## trigonal CaMn₂Bi₂ (P-3m1), neutral vacant Mn site, 30-atom host supercell
r²SCAN results
net spin magnetisation per cell: 4.992 μB
largest on-site spin moment: 4.463 μB

## monoclinic Ni₃Te₂Se₄ (C2/m)
HSE03 results
D(E) averaged from about 0.2 eV below to about 0.2 eV above EF: 0.442 states/eV per atom

## trigonal sodium hexafluorostannate (P-31m), Mg on the Na site, 1 out of 6
r²SCAN results
substitution energy E_sub: 0.50 eV

## hexagonal La₃RhZn₃Ge₂ (P-62m)
r²SCAN results
D(E) averaged from about 0.4 eV below to about 0.4 eV above EF: 0.399 states/eV per atom

## tetragonal ScFeC₂ (P4/nmm), (1 0 0) face, 9.9-Å-thick slab
r²SCAN results
surface energy σ: 1.94 J m⁻²

## hexagonal gadolinium indate (P6₃cm), Zr on the In site, 1 out of 6
HSE results
remark: doubtful
net spin magnetisation per cell: 42 μB
largest on-site spin moment: 6.844 μB

## monoclinic Y₂C₃N₆ (C2/m), Ga on the C site (site 1 of 2), 1 out of 9
DFT-LDA results
remark: doubtful: it includes the strain energy of another functional's geometry
substitution energy E_sub: 2.86 eV

## monoclinic W₂Mo₉ (C2/m), (0 0 1) face, 10.9-Å-thick slab
r²SCAN results
computed electronic band gap: 0.00 eV

## tetragonal Np₂Pt₂In (P4/mbm), (1 0 0) face, 11.4-Å-thick slab
DFT-LDA results
magnetic moment: 1.49 μ_B/atom

## TiSnPtS4Se2 (Cm)
RPA@r2SCAN results
ΔEf: -0.76 eV atom⁻¹

## hexagonal beryllium oxide (P6₃/m), neutral native O interstitial, 36-atom host supercell, Be-rich regime
r2SCAN+D4 results
remark: doubtful: it includes the strain energy of another functional's geometry
E_form: 8.18 eV

## NbNiGe (Pnma), (010) surface, 5.6 Å film
MACE-MPA-0 (machine-learned potential) results
surface energy σ: 2.15 J m⁻²

## hexagonal ZrNiGe (P6₃mc)
HSE results
remark: doubtful: it includes the strain energy of another functional's geometry
ΔEf: -0.88 eV atom⁻¹

## tetragonal rutile tin dioxide, As on the O site, 3.12% As-doped
DFT-LDA results
net spin magnetisation per cell: 0.926 μB
largest on-site spin moment: 0.562 μB

## hexagonal Zr₄AuSnC₂ (P-6m2), neutral vacant Zr site (site 2 of 2), 32-atom host supercell
r2SCAN+SOC results
D(E) averaged from about 0.4 eV below to about 0.4 eV above EF: 0.467 states/eV per atom

## TcCl3 (C2/m), neutral Cl vacancy (site 2 of 2), 32-atom cell, Cl-rich
r2SCAN+rVV10 results
E_form: 3.10 eV

## orthorhombic La₂GaAl₄Si (Amm2)
GGA-PBEsol results
maximum phonon frequency at Γ (simulation cell): 322.8 cm⁻¹

## YbAl₂Ge₂, (0001) slab, approximately 14 Å thick, with In on the outermost Al sites
DFT-LDA results
work function: 4.13 eV

## orthorhombic Ag₂CdSiS₄ (Pmn2₁), As on the S site (site 1 of 3), 1 out of 16
r²SCAN results
a: 7.579 angstrom
lattice parameter b: 7.112 angstrom
c lattice constant: 6.642 angstrom
⟨dNN⟩ at the dopant site: 2.314 angstrom
relative variation of the volume per atom: 0.598 %

## low-cristobalite AlPO4 (C2221), Zn substituting for Al, 1 in 4
r²SCAN results
remark: doubtful
substitution energy E_sub: 6.98 eV

## B5P2AsSb2 (C2), (100) surface, 11.5 Å film
GGA-PBEsol results
surface energy σ: 1.88 J m⁻²

## orthorhombic La₂CuNiRu₂Ge₄ (C222)
r²SCAN results
bulk elastic modulus: 112 GPa

## tetragonal Zr₄NO (I4₁md), (1 1 0) face, 10.7-Å-thick slab
WC results
work function: 2.78 eV

## tetragonal MgPt₂Al (I4/mmm), Ag on the Mg site, 1 out of 8
r²SCAN results
substitution energy E_sub: 1.53 eV